Calculated properties

Q: What does PET-MAD-S 1.6 (machine-learned potential) give for MgNbRuAl intermetallic (F-43m)?
A: The lowest zone-center optical phonon frequency (negative if imaginary) is 171.3 cm^-1.

Q: What does PBEsol give for Ta2RuSi2 (tantalum ruthenium silicide) (C2/m)?
A: The N(E) within ~0.2 eV of EF is 0.428 states/eV per atom, the G_Hill is 108.7 GPa, the isotropic Young's modulus in the Voigt–Reuss–Hill (VRH) scheme is 282.6 GPa, the isotropic Poisson ratio (VRH) is 0.300, the longitudinal sound velocity vl (polycrystalline) is 5.717 km s⁻¹ and the transverse elastic wave velocity in the polycrystal is 3.058 km s⁻¹.